reaction cyclo[CCHCHCHCHCH]* → cyclo[CCCHCHCHCH]* + H* on Ru/Si-terminated CsCl-type RuSi(110) precovered with 12.3 Si per nm², 0.97 nm² surface supercell; rev-vdW-DF2 (remark: this method missed its lab check on clean surfaces' barriers; the surface itself rearranges; the barrier may be too high, as the path starts above the reactants' lowest state); barrier height from the adsorbed reactant to the transition state 0.96 eV
clean monoclinic HfO2(001) slab, N atom (bonded to H and 2 C, and to Hf of the surface) of intact adsorbed HNMe2, 0.95 nm⁻² coverage; PBEsol ΔSCF on r²SCAN+rVV10 geometries (remark: not checked against measurements; the surface is metastable, as it has a lower form); N 1s XPS binding-energy shift relative to N bonded to H and 2 C in HNMe2 vapour 0.95 eV
zinc-blende SiGe in F-43m, Hg on Si's site, an ordered alloy, charge 0, spin 1, about C3v symmetry, nucleus: Si with 4 Ge at 2.36 to 2.41 Å, 2.36 Å from the atom with the most spin, mean of 3 alike; r²SCAN on HSE06 geometries (remark: the ground state is unsure; the isotropic part lacks core polarization); isotropic ²⁹Si hyperfine parameter A_iso 2.10 MHz; ²⁹Si anisotropic hyperfine parameter b (with A∥ = a + 2b) -0.55 MHz
the reaction AlH3(N(CH3)3)* → AlH3* + N(CH3)3* on Al/Rh-terminated RhAl(110) precovered with 5.9 Cl per nm², 1.01 nm² cell; RPBE//rev-vdW-DF2 (remark: the barrier may be too high, as the path starts above the reactants' lowest state; only an estimate, as no saddle converged); transition-state energy relative to the gas-phase reactant -0.47 eV; transition-state energy relative to that on the clean surface, both referenced to the gas phase 0.95 eV
sapphire (Al2O3), As substituting for O, net magnetization 0 μB (q = +1), 1 μB (q = 0); HISS (remark: this method missed its lab check); donor level (+/0) above Ev 4.45 eV; donor level (+/0) below Ec 4.99 eV
transition state for the gas-phase protolysis reaction WO(OH)3F + H2O → WO(OH)4 + HF, on the S = 0 spin surface; ωB97X-D3(BJ); H-F distance (forming bond) 1.10 angstrom; Mayer's bond order for the nascent hydrogen-fluorine bond 0.56
*CH3CH(CH3)C(CH3)CH3 → *CH3C(CH3)C(CH3)CH3 + *H on the Al/Ru-terminated RuAl(110) facet; r²SCAN+rVV10//rev-vdW-DF2 (remark: not checked against measurements; the slab's lower magnetic state isn't used); ΔE_rxn (species adsorbed separately) -0.65 eV
wurtzite AlN in P63mc, No. 186, Se substituting for N, net magnetization 0 μB (q = +1), 1 μB (q = 0); HSE06 hybrid DFT; donor level (+/0) above Ev 5.20 eV; donor level (+/0) below Ec 0.40 eV
ZnInGaO4 in R3m, No. 160, Ag substituting for In, ordered structure, neutral defect, 2 unpaired electrons, defect concentration 1 × 10²⁰ cm⁻³, directionally averaged; PBEsol (partly with r²SCAN force constants) + T-matrix and Boltzmann transport (remark: the same calculation in r2SCAN missed its lab check; leaves out scattering by the defect's spin or reorientation; the change in the bonds probably reaches beyond the atoms calculated; the real, disordered material conducts heat much less well; probably a little high, from the phonon mesh); reduction in lattice thermal conductivity at room temperature 4.7 %; additional thermal resistivity at room temperature 2.2 m K/kW
amorphous GaZnO_x (Ga/Zn = 1/1), O atom (bonded to 2 Ga and 2 Zn at 1.86 to 2.11 Å), quenched, defect-free, sample ID 3; HSE06 on r²SCAN geometries (remark: such values missed their lab check; a learned potential made the glass); ¹⁷O C_Q 3.00 MHz
GaP in F-43m, recoiling Ga atom, bonded to 4 P, 144-atom cell at 0 K, kicked along [1 1 0.17], 28° from pointing at a bonded neighbour, on a line that passes 0.5 Å from the Ga atom 3.8 Å ahead, one trajectory after a recoil of 35.7 eV; HSE06 on r²SCAN geometries (remark: not checked against measurements); maximum potential energy along the trajectory relative to the perfect crystal 27.04 eV
adsorbate-free monoclinic ZrO2(-111) surface, ordered monolayer of the carboxylic acid C12H22O2 (R-COOH → RCOO* + H*, R = undec-10-enyl, H* on a surface anion), grafting density 2.25 molecules/nm², 1 per simulation cell; r²SCAN+rVV10 on rev-vdW-DF2 geometries (remark: this kind of calculation missed its lab check; such changes were mostly too negative); coating-induced work function change Δφ from the vacuum level shift under flat-band conditions -1.13 eV